Computed values

At the DD-PBE0 on r2SCAN geometries level, an extra Ga atom in hydrogenated amorphous silicon nitride (SiN:H) with 20% H (charge 0, mean over cells' lowest sites) (remark: not checked against measurements; the glass is a bond-switching model; the guest binds to a flaw of the glass in some cells) shows a solution energy (against a free Ga atom) of -0.97 eV.
At the RPBE level, Cl at the metal/ceramic-type coincidence boundary joining Rh(111) to the Si-terminated (111) face of 3C-SiC (one solute per 0.75 nm² of interface, lattice-matched at 4:3 surface cells with a 30° twist, mismatch strain of 0.7% and 0.7% taken up by SiC) (remark: not checked against measurements; an idealized interface, with no sites tried inside the SiC) shows a segregation energy from a substitutional site in bulk Rh (negative if bound) (most stable site) of -1.06 eV.
At the DFT-r2SCAN level, the 24 Zn atoms in InGaZnO4 (amorphous, quench rate = 3 K/ps) (sample 8, generated by quenching, no defect introduced) (remark: not checked against measurements; a learned potential made the glass) shows a mean initial-state Zn 1s binding-energy shift (of the 16 bonded to 4 O, relative to the mean of all) of 0.05 eV and a mean initial-state Zn 1s binding-energy shift (of the 7 bonded to 5 O, relative to the mean of all) of -0.08 eV.
According to optB88-vdW//rev-vdW-DF2, the reaction SiHCl3* → SiCl3* + H* on Co/Si-terminated CoSi(100) precovered with 7.7 O per nm² (1.17 nm² cell) (remark: the same calculation in rev-vdW-DF2 missed its lab check on clean surfaces' barriers; the surface itself rearranges; the layer rearranges into a lower form than its reference; an adsorbed state may be short-lived; the layer has a lower arrangement that the search missed; counts from the reactant's rearranged layer; the barrier may be too low, as DFT didn't follow the whole path) has a reverse activation barrier from the separately adsorbed products of 1.43 eV.
At the transition-state theory on r2SCAN+rVV10 level, a single Cu adatom on the Mo(110) surface whose outermost layer is one-quarter Zn (remark: not checked against measurements; the added element's arrangement is assumed; the prefactor is assumed, and may be tenfold off) shows a rate per path of exchange with a surface atom (25 °C) of 0.021 s⁻¹, a rate per path of exchange with a surface atom (100 °C) of 13 s⁻¹, a rate per path of exchange with a surface atom (250 °C) of 21000 s⁻¹ and a rate per path of exchange with a surface atom (400 °C) of 1.3e+06 s⁻¹.
At the r2SCAN+rVV10 level, a gain peak (mostly the antisymmetric deformation of CH3 bonded to C) in the infrared difference spectrum (after less before, reacting groups only, field normal to the surface, 20 cm-1 line width) of the step O-H* + Hf(NEtMe)4 → O-Hf(NEtMe)3* + HNEtMe on silicon (100)-(2×1) surface with one OH group and one hydrogen atom per dimer and the groups lined up on one side of the row (in-plane cell area of 1.2 nm²) (remark: the product may have lower forms) shows a harmonic wavenumber of 1477 cm-1.
At the r2SCAN (VASP) level, interstitial H at the intrinsic stacking fault on (111) in cubic InP [F-43m, no. 216] (charge state +1, relative to its most stable bulk site on the lower-energy side of the polar fault) (remark: not checked against measurements; uncertain by about 0.005 eV from the potential step across the fault) shows a site energy (4.9 Å from the fault's middle towards the anion face, beside 1 P) of 0.043 eV, a site energy (5.4 Å from the fault's middle towards the cation face, beside 1 P) of -0.038 eV, a site energy (12.3 Å from the fault's middle towards the cation face, beside 1 P) of 0.000 eV and a site energy (12.7 Å from the fault's middle towards the cation face, beside 1 P) of 0.259 eV.
At the DFT-r2SCAN level, a defect pair of As on a lattice site and F in an interstitial position (As_Ge–F_i) in diamond-cubic Ge [Fd-3m, no. 227] (at the measured lattice, charge 0, atom: F with 4 Ge at 2.02 to 2.52 Å, part of the defect) shows a Bader charge of F (ground state) of -0.83 e.